DFT results

interstitial Al at the Σ5 (210)[001] symmetric tilt grain boundary in rock-salt TiN (solute concentration at the boundary of 1 atom/0.80 nm²) was studied in RPBE (remark: not checked against measurements), where its segregation energy from an interstitial site in bulk TiN (negative if bound) (most stable site) equals -6.70 eV.